Calculations on an In atom (bonded to 6 O at 2.08 to 2.39 Å) in amorphous In-Ga oxide (In:Ga = 1:2) (defect-free, quenched sample 3) with r2SCAN with semicore states (remark: such values missed their lab check, which had only other elements; a learned potential made the glass) yield a C_Q(¹¹⁵In) of -138 MHz.